Computed values

RPBE predicts that grain boundary diffusion of Cu along the Σ5 (310)[001] symmetric tilt grain boundary in fcc Ir (remark: the same calculation in r2SCAN missed its lab check) has a vacancy-mediated migration barrier of substitutional Cu on Ir sites along [001], as an Cu–vacancy pair of 1.32 eV, a vacancy-mediated migration barrier of substitutional Cu on Ir sites along [1-30], as an Cu–vacancy pair of 1.32 eV, a diffusion barrier of the Cu interstitial or interstitialcy along [001] of 1.57 eV and a diffusion barrier of the Cu interstitial or interstitialcy along [1-30] of 1.46 eV.